DFT results

PBEsol (partly with r2SCAN force constants) + T-matrix and Boltzmann transport run on rutile SnO2 in P4_2/mnm, Pt replacing Sn (Pt_{Sn}), charge state 0, 1×10²⁰ defects per cm³ (remark: the same calculation in r2SCAN missed its lab check) finished: mean phonon-defect scattering rate from the mass change alone (1.5 THz) = 0.55 ns⁻¹, mean phonon-defect scattering rate from the mass change alone (2 THz) = 2.9 ns⁻¹, mean phonon-defect scattering rate from the mass change alone (3 THz) = 29 ns⁻¹, mean phonon-defect scattering rate from the mass change alone (4 THz) = 17 ns⁻¹, mean phonon-defect scattering rate from the mass change alone (6 THz) = 10 ns⁻¹, mean phonon-defect scattering rate from the mass change alone (8 THz) = 18 ns⁻¹
PBEsol (partly with r2SCAN force constants) + T-matrix and Boltzmann transport run on β-SiC, In replacing Si (In_{Si}), 1E20 defects/cc, defect charge -1, free-carrier scattering off (remark: the same calculation in r2SCAN missed its lab check on dopants that give free carriers; from a small supercell, whose images affect the defect strongly) finished: mean phonon-defect scattering rate from the mass change alone (2 THz) = 0.95 ns⁻¹, mean phonon-defect scattering rate from the mass change alone (3 THz) = 7.9 ns⁻¹, mean phonon-defect scattering rate from the mass change alone (4 THz) = 62 ns⁻¹, mean phonon-defect scattering rate from the mass change alone (6 THz) = 250 ns⁻¹, mean phonon-defect scattering rate from the mass change alone (8 THz) = 76 ns⁻¹, mean phonon-defect scattering rate from the mass change alone (12 THz) = 62 ns⁻¹
r2SCAN + T-matrix and Boltzmann transport run on cubic diamond (C), F substitutional (F_{C}), neutral charge state, 1 unpaired electron, defect concentration 1 × 10²⁰ cm⁻³ (remark: this method missed its lab check; leaves out scattering by the defect's spin or reorientation) finished: mean phonon-defect scattering rate from the mass change alone (4 THz) = 0.015 ns⁻¹, mean phonon-defect scattering rate from the mass change alone (6 THz) = 0.082 ns⁻¹, mean phonon-defect scattering rate from the mass change alone (8 THz) = 0.30 ns⁻¹, mean phonon-defect scattering rate from the mass change alone (12 THz) = 2.3 ns⁻¹, mean phonon-defect scattering rate from the mass change alone (16 THz) = 16 ns⁻¹, mean phonon-defect scattering rate from the mass change alone (24 THz) = 26 ns⁻¹
HSE06 (partly with r2SCAN force constants) + T-matrix and Boltzmann transport run on ZnO, P replacing Zn (P_{Zn}), 1E20 defects/cc, defect charge +3, free-carrier scattering off (remark: the same calculation in r2SCAN missed its lab check on dopants that give free carriers; the longest shear waves are probably too slow) finished: mean phonon-defect scattering rate from the mass change alone (0.5 THz) = 0.0030 ns⁻¹, mean phonon-defect scattering rate from the mass change alone (1 THz) = 0.043 ns⁻¹
PBEsol (partly with r2SCAN force constants) + T-matrix and Boltzmann transport run on beta-Si3N4, Fe replacing Si (Fe_{Si}), defect density 1e20 cm-3, -1 charge state, 5 unpaired spins, electron-phonon scattering not included (remark: the same calculation in r2SCAN missed its lab check on dopants that give free carriers; leaves out scattering by the defect's spin or reorientation; this method makes the pure crystal's conductivity far too high) finished: mean phonon-defect scattering rate from the mass change alone (2 THz) = 0.17 ns⁻¹, mean phonon-defect scattering rate from the mass change alone (3 THz) = 1.2 ns⁻¹, mean phonon-defect scattering rate from the mass change alone (4 THz) = 3.2 ns⁻¹, mean phonon-defect scattering rate from the mass change alone (6 THz) = 32 ns⁻¹, mean phonon-defect scattering rate from the mass change alone (8 THz) = 38 ns⁻¹, mean phonon-defect scattering rate from the mass change alone (12 THz) = 33 ns⁻¹
r2SCAN + T-matrix and Boltzmann transport run on GaInZnO4 in R3m, Ti replacing In (Ti_{In}), ordered structure, +1 charge state, defect concentration 1×10²⁰ cm⁻³, electron-phonon scattering neglected (remark: this method missed its lab check on dopants that give free carriers; the change in the bonds probably reaches beyond the atoms calculated; the real, disordered material conducts heat much less well) finished: mean phonon-defect scattering rate from the mass change alone (0.5 THz) = 0.0051 ns⁻¹, mean phonon-defect scattering rate from the mass change alone (1 THz) = 0.076 ns⁻¹, mean phonon-defect scattering rate from the mass change alone (1.5 THz) = 0.39 ns⁻¹, mean phonon-defect scattering rate from the mass change alone (2 THz) = 0.93 ns⁻¹, mean phonon-defect scattering rate from the mass change alone (3 THz) = 11 ns⁻¹, mean phonon-defect scattering rate from the mass change alone (4 THz) = 17 ns⁻¹
r2SCAN + T-matrix and Boltzmann transport run on α-Al2O3, Ru replacing Al (Ru_{Al}), 1E20 defects/cc, defect charge -1, free-carrier scattering off (remark: this method missed its lab check on dopants that give free carriers) finished: mean phonon-defect scattering rate from the mass change alone (2 THz) = 0.68 ns⁻¹, mean phonon-defect scattering rate from the mass change alone (3 THz) = 5.4 ns⁻¹, mean phonon-defect scattering rate from the mass change alone (4 THz) = 38 ns⁻¹, mean phonon-defect scattering rate from the mass change alone (6 THz) = 200 ns⁻¹, mean phonon-defect scattering rate from the mass change alone (8 THz) = 82 ns⁻¹, mean phonon-defect scattering rate from the mass change alone (12 THz) = 42 ns⁻¹
PBEsol (partly with r2SCAN force constants) + T-matrix and Boltzmann transport run on GaP, In replacing Ga (In_{Ga}), charge state 0, 1×10²⁰ defects per cm³ (remark: the same calculation in r2SCAN missed its lab check) finished: mean phonon-defect scattering rate from the mass change alone (0.5 THz) = 0.0048 ns⁻¹, mean phonon-defect scattering rate from the mass change alone (1 THz) = 0.099 ns⁻¹, mean phonon-defect scattering rate from the mass change alone (1.5 THz) = 0.84 ns⁻¹, mean phonon-defect scattering rate from the mass change alone (2 THz) = 7.9 ns⁻¹, mean phonon-defect scattering rate from the mass change alone (3 THz) = 20 ns⁻¹
r2SCAN + T-matrix and Boltzmann transport run on BN in F-43m, Na replacing B (Na_{B}), 1E20 defects/cc, defect charge -2, free-carrier scattering off (remark: this method missed its lab check on dopants that give free carriers) finished: mean phonon-defect scattering rate from the mass change alone (3 THz) = 0.022 ns⁻¹, mean phonon-defect scattering rate from the mass change alone (4 THz) = 0.074 ns⁻¹, mean phonon-defect scattering rate from the mass change alone (6 THz) = 0.45 ns⁻¹, mean phonon-defect scattering rate from the mass change alone (8 THz) = 1.9 ns⁻¹, mean phonon-defect scattering rate from the mass change alone (12 THz) = 23 ns⁻¹, mean phonon-defect scattering rate from the mass change alone (16 THz) = 63 ns⁻¹
r2SCAN + T-matrix and Boltzmann transport run on monoclinic ZrO2, Zn replacing Zr (Zn_{Zr}), 1E20 defects/cc, defect charge -2, free-carrier scattering off (remark: this method missed its lab check on dopants that give free carriers; the host's anharmonic force constants fit less well than usual) finished: mean phonon-defect scattering rate from the mass change alone (1.5 THz) = 0.040 ns⁻¹, mean phonon-defect scattering rate from the mass change alone (2 THz) = 0.13 ns⁻¹, mean phonon-defect scattering rate from the mass change alone (3 THz) = 0.88 ns⁻¹, mean phonon-defect scattering rate from the mass change alone (4 THz) = 3.1 ns⁻¹, mean phonon-defect scattering rate from the mass change alone (6 THz) = 11 ns⁻¹, mean phonon-defect scattering rate from the mass change alone (8 THz) = 12 ns⁻¹
r2SCAN + T-matrix and Boltzmann transport run on AlN, B replacing Al (B_{Al}), charge state 0, 1×10²⁰ defects per cm³ (remark: this method missed its lab check) finished: mean phonon-defect scattering rate from the mass change alone (2 THz) = 0.039 ns⁻¹, mean phonon-defect scattering rate from the mass change alone (3 THz) = 0.19 ns⁻¹, mean phonon-defect scattering rate from the mass change alone (4 THz) = 0.59 ns⁻¹, mean phonon-defect scattering rate from the mass change alone (6 THz) = 3.0 ns⁻¹, mean phonon-defect scattering rate from the mass change alone (8 THz) = 17 ns⁻¹, mean phonon-defect scattering rate from the mass change alone (12 THz) = 63 ns⁻¹
r2SCAN + T-matrix and Boltzmann transport run on InN, Sn replacing In (Sn_{In}), 1E20 defects/cc, defect charge +1, free-carrier scattering off (remark: this method missed its lab check on dopants that give free carriers) finished: mean phonon-defect scattering rate from the mass change alone (0.5 THz) = 2.3e-05 ns⁻¹, mean phonon-defect scattering rate from the mass change alone (1 THz) = 0.00039 ns⁻¹, mean phonon-defect scattering rate from the mass change alone (1.5 THz) = 0.0023 ns⁻¹, mean phonon-defect scattering rate from the mass change alone (2 THz) = 0.0092 ns⁻¹, mean phonon-defect scattering rate from the mass change alone (3 THz) = 0.10 ns⁻¹, mean phonon-defect scattering rate from the mass change alone (4 THz) = 0.12 ns⁻¹
r2SCAN + T-matrix and Boltzmann transport run on Si, Cu substitutional (Cu_{Si}), 1E20 defects/cc, defect charge -1, free-carrier scattering off (remark: this method missed its lab check on dopants that give free carriers; rough, as its electronic state depends on the k-points; sensitive to a small gap between the defect's levels) finished: mean phonon-defect scattering rate from the mass change alone (1 THz) = 0.045 ns⁻¹, mean phonon-defect scattering rate from the mass change alone (1.5 THz) = 0.26 ns⁻¹, mean phonon-defect scattering rate from the mass change alone (2 THz) = 1.1 ns⁻¹, mean phonon-defect scattering rate from the mass change alone (3 THz) = 17 ns⁻¹, mean phonon-defect scattering rate from the mass change alone (4 THz) = 63 ns⁻¹, mean phonon-defect scattering rate from the mass change alone (6 THz) = 31 ns⁻¹
r2SCAN + T-matrix and Boltzmann transport run on AlAs, Zn replacing Al (Zn_{Al}), 1E20 defects/cc, defect charge -1, free-carrier scattering off (remark: this method missed its lab check on dopants that give free carriers) finished: mean phonon-defect scattering rate from the mass change alone (0.5 THz) = 0.0042 ns⁻¹, mean phonon-defect scattering rate from the mass change alone (1 THz) = 0.081 ns⁻¹, mean phonon-defect scattering rate from the mass change alone (1.5 THz) = 0.58 ns⁻¹, mean phonon-defect scattering rate from the mass change alone (2 THz) = 3.5 ns⁻¹, mean phonon-defect scattering rate from the mass change alone (3 THz) = 20 ns⁻¹, mean phonon-defect scattering rate from the mass change alone (4 THz) = 12 ns⁻¹
HSE06 (partly with r2SCAN force constants) + T-matrix and Boltzmann transport run on bixbyite In2O3, Fe replacing In (Fe_{In}), 1×10²⁰ uncharged defects per cm³ on S6 indium positions, spin state with 2S = 5 (remark: the same calculation in r2SCAN missed its lab check; leaves out scattering by the defect's spin or reorientation) finished: mean phonon-defect scattering rate from the mass change alone (0.5 THz) = 0.0038 ns⁻¹, mean phonon-defect scattering rate from the mass change alone (1 THz) = 0.059 ns⁻¹, mean phonon-defect scattering rate from the mass change alone (1.5 THz) = 0.29 ns⁻¹, mean phonon-defect scattering rate from the mass change alone (2 THz) = 0.98 ns⁻¹, mean phonon-defect scattering rate from the mass change alone (3 THz) = 9.6 ns⁻¹, mean phonon-defect scattering rate from the mass change alone (4 THz) = 22 ns⁻¹
r2SCAN + T-matrix and Boltzmann transport run on tetragonal GeO2, Al replacing Ge (Al_{Ge}), 1E20 defects/cc, defect charge -1, free-carrier scattering off (remark: this method missed its lab check on dopants that give free carriers) finished: mean phonon-defect scattering rate from the mass change alone (1.5 THz) = 0.059 ns⁻¹, mean phonon-defect scattering rate from the mass change alone (2 THz) = 0.18 ns⁻¹, mean phonon-defect scattering rate from the mass change alone (3 THz) = 0.93 ns⁻¹, mean phonon-defect scattering rate from the mass change alone (4 THz) = 3.7 ns⁻¹, mean phonon-defect scattering rate from the mass change alone (6 THz) = 27 ns⁻¹, mean phonon-defect scattering rate from the mass change alone (8 THz) = 53 ns⁻¹
r2SCAN + T-matrix and Boltzmann transport run on alpha-BeO, N replacing O (N_{O}), 1E20 defects/cc, defect charge -1, free-carrier scattering off (remark: this method missed its lab check on dopants that give free carriers; the change in the bonds probably reaches beyond the atoms calculated) finished: mean phonon-defect scattering rate from the mass change alone (3 THz) = 0.0023 ns⁻¹, mean phonon-defect scattering rate from the mass change alone (4 THz) = 0.0073 ns⁻¹, mean phonon-defect scattering rate from the mass change alone (6 THz) = 0.039 ns⁻¹, mean phonon-defect scattering rate from the mass change alone (8 THz) = 0.14 ns⁻¹, mean phonon-defect scattering rate from the mass change alone (12 THz) = 1.2 ns⁻¹, mean phonon-defect scattering rate from the mass change alone (16 THz) = 1.8 ns⁻¹
r2SCAN + T-matrix and Boltzmann transport run on β-Ga2O3, As replacing Ga (As_{Ga}), octahedrally coordinated Ga site, q = +2, defect density 1e20 cm⁻³, without phonon-carrier scattering (remark: this method missed its lab check on dopants that give free carriers) finished: mean phonon-defect scattering rate from the mass change alone (1.5 THz) = 0.0025 ns⁻¹, mean phonon-defect scattering rate from the mass change alone (2 THz) = 0.0095 ns⁻¹, mean phonon-defect scattering rate from the mass change alone (3 THz) = 0.054 ns⁻¹, mean phonon-defect scattering rate from the mass change alone (4 THz) = 0.44 ns⁻¹, mean phonon-defect scattering rate from the mass change alone (6 THz) = 0.47 ns⁻¹
r2SCAN + T-matrix and Boltzmann transport run on GaAs, K replacing Ga (K_{Ga}), q = -2, K relaxed off-site, no electron–phonon scattering, defect density 1e20 cm⁻³ (remark: this method missed its lab check on dopants that give free carriers; rough, as an atom is too loosely held to be harmonic) finished: mean phonon-defect scattering rate from the mass change alone (0.5 THz) = 0.0021 ns⁻¹, mean phonon-defect scattering rate from the mass change alone (1 THz) = 0.039 ns⁻¹, mean phonon-defect scattering rate from the mass change alone (1.5 THz) = 0.27 ns⁻¹, mean phonon-defect scattering rate from the mass change alone (2 THz) = 1.8 ns⁻¹, mean phonon-defect scattering rate from the mass change alone (3 THz) = 11 ns⁻¹, mean phonon-defect scattering rate from the mass change alone (4 THz) = 1.9 ns⁻¹
PBEsol (partly with r2SCAN force constants) + T-matrix and Boltzmann transport run on zinc-blende GeSi in F-43m, Hf on Si's site, ordered model, neutral, 1e20 defects/cm³ (remark: the same calculation in r2SCAN missed its lab check; from a small supercell, whose images affect the defect strongly; the real, disordered material conducts heat much less well) finished: mean phonon-defect scattering rate from the mass change alone (0.5 THz) = 0.056 ns⁻¹, mean phonon-defect scattering rate from the mass change alone (1 THz) = 1.3 ns⁻¹, mean phonon-defect scattering rate from the mass change alone (1.5 THz) = 17 ns⁻¹, mean phonon-defect scattering rate from the mass change alone (2 THz) = 170 ns⁻¹, mean phonon-defect scattering rate from the mass change alone (3 THz) = 32 ns⁻¹, mean phonon-defect scattering rate from the mass change alone (4 THz) = 33 ns⁻¹
r2SCAN + T-matrix and Boltzmann transport run on InAs, B replacing As (B_{As}), 1E20 defects/cc, defect charge -2, free-carrier scattering off (remark: this method missed its lab check on dopants that give free carriers; the host's gap nearly or wholly closes in this functional) finished: mean phonon-defect scattering rate from the mass change alone (0.5 THz) = 0.019 ns⁻¹, mean phonon-defect scattering rate from the mass change alone (1 THz) = 0.39 ns⁻¹, mean phonon-defect scattering rate from the mass change alone (1.5 THz) = 4.2 ns⁻¹, mean phonon-defect scattering rate from the mass change alone (2 THz) = 8.8 ns⁻¹
PBEsol (partly with r2SCAN force constants) + T-matrix and Boltzmann transport run on InP, H replacing P (H_{P}), q = +2, H relaxed off-site, no electron–phonon scattering, defect density 1e20 cm⁻³ (remark: the same calculation in r2SCAN missed its lab check on dopants that give free carriers) finished: mean phonon-defect scattering rate from the mass change alone (0.5 THz) = 0.0039 ns⁻¹, mean phonon-defect scattering rate from the mass change alone (1 THz) = 0.078 ns⁻¹, mean phonon-defect scattering rate from the mass change alone (1.5 THz) = 0.73 ns⁻¹, mean phonon-defect scattering rate from the mass change alone (2 THz) = 3.3 ns⁻¹, mean phonon-defect scattering rate from the mass change alone (3 THz) = 0.54 ns⁻¹
r2SCAN + T-matrix and Boltzmann transport run on cubic BAs in F-43m, Sn replacing As (Sn_{As}), 1E20 defects/cc, defect charge -1, free-carrier scattering off (remark: this method missed its lab check on dopants that give free carriers) finished: mean phonon-defect scattering rate from the mass change alone (1.5 THz) = 0.088 ns⁻¹, mean phonon-defect scattering rate from the mass change alone (2 THz) = 0.32 ns⁻¹, mean phonon-defect scattering rate from the mass change alone (3 THz) = 2.9 ns⁻¹, mean phonon-defect scattering rate from the mass change alone (4 THz) = 26 ns⁻¹, mean phonon-defect scattering rate from the mass change alone (6 THz) = 26 ns⁻¹, mean phonon-defect scattering rate from the mass change alone (8 THz) = 26 ns⁻¹
r2SCAN + T-matrix and Boltzmann transport run on wurtzite GaN in P63mc, Zn on Ga's site, charge -1, no free-carrier scattering, 1e20 defects/cm³ (remark: this method missed its lab check on dopants that give free carriers) finished: mean phonon-defect scattering rate from the mass change alone (1 THz) = 0.00018 ns⁻¹, mean phonon-defect scattering rate from the mass change alone (1.5 THz) = 0.00092 ns⁻¹, mean phonon-defect scattering rate from the mass change alone (2 THz) = 0.0031 ns⁻¹, mean phonon-defect scattering rate from the mass change alone (3 THz) = 0.019 ns⁻¹, mean phonon-defect scattering rate from the mass change alone (4 THz) = 0.11 ns⁻¹, mean phonon-defect scattering rate from the mass change alone (6 THz) = 0.59 ns⁻¹
HSE06 (partly with r2SCAN force constants) + T-matrix and Boltzmann transport run on MgO, Y replacing Mg (Y_{Mg}), 1E20 defects/cc, defect charge +1, free-carrier scattering off (remark: the same calculation in r2SCAN missed its lab check on dopants that give free carriers) finished: mean phonon-defect scattering rate from the mass change alone (2 THz) = 0.90 ns⁻¹, mean phonon-defect scattering rate from the mass change alone (3 THz) = 8.2 ns⁻¹, mean phonon-defect scattering rate from the mass change alone (4 THz) = 79 ns⁻¹, mean phonon-defect scattering rate from the mass change alone (6 THz) = 110 ns⁻¹, mean phonon-defect scattering rate from the mass change alone (8 THz) = 31 ns⁻¹, mean phonon-defect scattering rate from the mass change alone (12 THz) = 20 ns⁻¹
PBEsol (partly with r2SCAN force constants) + T-matrix and Boltzmann transport run on zinc blende BP in F-43m, La replacing B (La_{B}), 1×10²⁰ cm⁻³ neutral defects, La displaced from the lattice site after relaxation (remark: the same calculation in r2SCAN missed its lab check; from a small supercell, whose images affect the defect strongly; the force constants are rough) finished: mean phonon-defect scattering rate from the mass change alone (1.5 THz) = 0.84 ns⁻¹, mean phonon-defect scattering rate from the mass change alone (2 THz) = 3.5 ns⁻¹, mean phonon-defect scattering rate from the mass change alone (3 THz) = 49 ns⁻¹, mean phonon-defect scattering rate from the mass change alone (4 THz) = 620 ns⁻¹, mean phonon-defect scattering rate from the mass change alone (6 THz) = 82 ns⁻¹, mean phonon-defect scattering rate from the mass change alone (8 THz) = 68 ns⁻¹